## Al(Me-amd)(C2H5) adsorbed on Al/Cu-terminated η2-CuAl(001) (axes b < c < a), Me-amd: N,N'-dimethylacetamidinate
rev-vdW-DF2 results
minimum bond length from adsorbed-species aluminum to surface copper: 2.41 Å
shortest Al_ads–Al_surf distance: 2.88 Å
minimum bond length from adsorbed-species nitrogen to surface aluminum: 1.99 Å
minimum bond length from adsorbed-species carbon to surface aluminum: 2.08 Å
max. Al-C bond length (adsorbate): 2.52 Å
maximum C-C bond length within the adsorbate: 1.54 Å